Calculated properties

We ran GGA-PBEsol on CsLi2AsS4 [I-42m] and found that its net moment is 0.0 μB/atom.

We ran r2SCAN meta-GGA on Zr5FeAl2 [I4/mcm] and found that its net moment is 0.0 μB/atom.